[HSE06 on r2SCAN geometries] low-density amorphous InGaZnO4 (5.53 g/cm³), Ga atom (bonded to 4 O; 2.80 Å from the defect) at interstitial H (charge +1; as a hydroxyl; nearest metals In at 2.6 Å, In at 2.6 Å, Ga at 2.8 Å, Zn at 3.1 Å and In at 3.1 Å) (remark: such values missed their lab check; a learned potential made the glass; includes a lasting rearrangement of the glass): ⁷¹Ga NMR quadrupolar coupling parameter C_Q = -20.9 MHz